Simulation summary

| compound | space group | case | method | remark | result |
|---|---|---|---|---|---|
| GaSb | #216 | isotropic in-plane tensile strain, (111) orientation, out-of-plane lattice spacing optimized | PBEsol | - | mean in-plane true stress (at 12% biaxial strain) 8.08 GPa; mean in-plane true stress (at 14% biaxial strain) 8.58 GPa; mean in-plane true stress (at 16% biaxial strain) 8.90 GPa; mean in-plane true stress (at 18% biaxial strain) 9.09 GPa; mean in-plane true stress (at 20% biaxial strain) 9.15 GPa; mean in-plane true stress (at 22% biaxial strain) 9.11 GPa |
| IrSi | #62 | Co diffusing by the vacancy mechanism, replacing silicon, paired with a silicon vacancy, b the shortest and c the longest axis | r2SCAN | - | Bader charge of Co (at the transition state) 0.32 e; magnetic moment of Co (at the transition state) 1.88 μB; relaxation volume (at the transition state) -1.6 Å³; shortest Co-Si distance (at the transition state) 2.23 Å; shortest Co-Ir distance (at the transition state) 2.52 Å |
| 4H-SiC | #186 | Ru at an interstitial site (Ru_i), 4H polytype, charge +1, spin 1/2, about Cs symmetry, nucleus: Si with 4 C at 1.84 to 1.88 Å, 4.01 Å from the atom with the most spin | HSE06 | the isotropic part lacks core polarization | isotropic ²⁹Si hyperfine coupling a -68.2 MHz; axial ²⁹Si hyperfine coupling b (A∥ = a + 2b) -5.92 MHz |
| hydroxylated wurtzite ZnO(0001) (5.6 nm⁻² bridging OH) | - | etch step *Zn + *OH + HCl(g) + H2O(g) → *Zn-Cl + H2O(g) + H2O(g) (HCl turning OH into H2O, with H2O as the proton's relay), cell area 1.08 nm² | HSE06-D3(BJ)//r²SCAN+rVV10 | not checked against measurements; other bonds change too; the polar slab has an unscreened field | reaction energy (from the separated reactants to the adsorbed products, before desorption) -3.61 eV |
| reaction Mo((CH3)3CN)2(N(CH3)2)2* → Mo(CH3C(CH2)(CH3)N)((CH3)3CN)(N(CH3)2)2* + H* on Si-terminated tetragonal MoSi2(112) precovered with 1.8 (CH3)3CN per nm² | - | supercell area of 1.65 nm² | r²SCAN+rVV10//rev-vdW-DF2 | the same calculation in rev-vdW-DF2 missed its lab check on clean surfaces' barriers; the surface itself rearranges; it binds differently on the clean surface | energy of the transition state less that on the clean surface, both relative to the gas 1.55 eV |
| pristine Ge(100) in the p(2×2) asymmetric-dimer structure | - | band of the symmetric C-H stretch of CH3 bonded to N (5 modes per cell) at the reacting site after the step Hf(NMe2)4 → Hf(NMe2)3* + NMe2*, 1.3 nm² surface cell | r²SCAN+rVV10 | not checked against measurements; the product may have lower forms | infrared intensity (per cell, field normal to the surface) 130 km/mol |
| reaction Ru(C2H5)Cp(CO)2* → RuCp(CO)2* + C2H5* on Ru(10-15) precovered with 8.9 NH per nm² | - | supercell area of 1.69 nm² | RPBE//rev-vdW-DF2 | it binds differently on the clean surface | energy of the transition state less that on the clean surface, both relative to the gas 2.94 eV |
| antipolar orthorhombic (Pbca) HfO2 with Ca on 3.12% of the cation sites and Nb on 6.25% of the cation sites | - | stress-free, one quasi-random Hf29Nb2CaO64 cell | r²SCAN+rVV10 | - | mean Bader charge of Nb 2.88 e; mean Bader charge of Hf 2.73 e; mean Bader charge of Ca 1.58 e; mean Bader charge of O -1.35 e |